Calculated properties

Formula  Symmetry  System  Theory  Theoretical bandgap energy [eV]
Ti4RhPd  P4/mmm  (110) surface, 8.6 Å film  DFT-HSE06  0.0
VWIrRh5  #38  -  rVV10  0.0